DFT results

Formula; Space group; Functional; Result
MnSnSb2O8; Cmmm; HSE06; calculated band gap 0.67 eV
Li2MnV(PO4)2F2; P-1; r2SCAN+U; formation enthalpy -2.65 eV per atom
Mg2Ir3Sn; Cmmm; r2SCAN; formation enthalpy -0.39 eV per atom
intermetallic La₂Pt₉Al; Cmmm; r2SCAN; "absorption cross section per particle volume (C_abs/V) for a small sphere immersed in water, 400 to 700 nm 14 μm²/μm³; absorption cross section per particle volume (C_abs/V) for a small sphere immersed in water, 700 to 1350 nm 3.9 μm²/μm³"
intermetallic MnFeRh₄Ga₂; P4/mmm; r2SCAN; "Mn-site Vzz -0.19 ×10²¹ V/m²; EFG asymmetry (Mn) 0.00; magnitude of the Mn quadrupole coupling constant 1.49 MHz; highest zero-field quadrupole resonance frequency of the Mn nuclei 0.448 MHz; Fe-site Vzz 0.50 ×10²¹ V/m²; EFG asymmetry (Fe) 0.00"
magnesium tin telluride MgSn₅Te₆; C2/m; r2SCAN+rVV10 shifted to the HSE06 gap; "RI at 589 nm (31° from the c axis) 3.59; refractive index at 589 nm in a direction 51° from the a axis 4.50; refractive index n along [010] at λ = 589 nm 4.46"
intermetallic La₂Pt₂Sn; P4/mbm; r2SCAN; "n(La 5d) per atom summed over filled states 2.1; band center ε_5d − EF of occupied La states -2.91 eV; n(La 4f) per atom summed over filled states 0.2; band center ε_4f − EF of occupied La states -2.21 eV; n(Pt 5d) per atom summed over filled states 9.0; band center ε_5d − EF of occupied Pt states -3.28 eV"
CuZnF6; P-31c; HSE06; calculated band gap 0.00 eV
tantalum zinc gallium carbide Ta₄ZnGaC₂; P6̄m2; r2SCAN; K0 201 GPa
Mg5PtAu2; Pbam; r2SCAN; atomic volume 17.9 Å³ per atom
Rh4GaAs; Pmc21; r2SCAN; "interband contribution to ε2 at 0.5 eV 82; interband contribution to ε2 at 0.75 eV 47; interband contribution to ε2 at 1 eV 48; interband contribution to ε2 at 1.25 eV 46; interband contribution to ε2 at 1.5 eV 35; interband contribution to ε2 at 2 eV 25"
intermetallic YNi₆Zn₆; Immm; r2SCAN; atomic volume 13.1 Å³ per atom
CaLaIn2; P4/mmm; r2SCAN; "interband contribution to ε2 at 3 eV 7.5; interband contribution to ε2 at 5 eV 5.4"
C10H21NO3; P21; r2SCAN+rVV10; "H–O nearest-neighbor distance 0.98 Å; C–H nearest-neighbor distance 1.09 Å; O–N nearest-neighbor distance 1.38 Å"
BaPb₃Br₄F₄; P4mm; HSE06; calculated band gap 3.91 eV
K4CdP2; R-3m; r2SCAN+rVV10; "n(K 3p) per atom summed over filled states 6.0; occupied K 3p band centre relative to the VBM -14.33 eV; n(Cd 4d) per atom summed over filled states 9.9; occupied Cd 4d band centre relative to the VBM -8.41 eV; n(P 3p) per atom summed over filled states 4.7; occupied P 3p band centre relative to the VBM -0.77 eV"
intermetallic MgPd₃Au₄; C222; r2SCAN; "n(Pd 4d) per atom summed over filled states 9.5; band center ε_4d − EF of occupied Pd states -2.35 eV; n(Au 5d) per atom summed over filled states 9.8; band center ε_5d − EF of occupied Au states -4.37 eV"
potassium lithium tin bromide KLiSnBr₆; P3̄1c; r2SCAN+rVV10; "Sn–Br nearest-neighbor distance 2.63 Å; Li–Br nearest-neighbor distance 2.71 Å; K–Br nearest-neighbor distance 3.21 Å"
Ag2BiZnF8; P2/m; r2SCAN with spin–orbit coupling; "magnetic anisotropy energy (MAE) 0.095 meV per magnetic atom; total spin magnetisation (μ₀M_spin) 0.07 T"
chromium rhodium telluride Cr₂RhTe₆; P3̄1m; r2SCAN with spin–orbit coupling; "magnetocrystalline anisotropy energy per unit volume 0.62 MJ/m³; magnetic anisotropy energy (MAE) 0.44 meV per magnetic atom"
rubidium strontium tantalum oxide RbSrTaO₄; P2₁/m; r2SCAN shifted to the HSE06 gap; "refractive index n along [010] at λ = 589 nm 1.66; refractive index approximately perpendicular to (001) at a wavelength of 589 nm 1.68; refractive index at 589 nm in a direction 3° from the a axis 1.73"
cesium tin telluride Cs₃SnTe₃; C2/c; r2SCAN+rVV10; "average partial charge on cesium by Bader partitioning 0.77 e; average partial charge on tin by Bader partitioning 0.60 e; average partial charge on tellurium by Bader partitioning -0.97 e"
Li3Cr3SiO8; R-3m; HSE06; maximum magnitude of the atomic-sphere moment μ(Cr) 2.44 μ_B
ScHfIrCu; F-43m; r2SCAN; "electronic density of states N(EF) with SO coupling 0.65 per eV per atom; atomisation energy per atom including spin-orbit effects 5.77 eV per atom"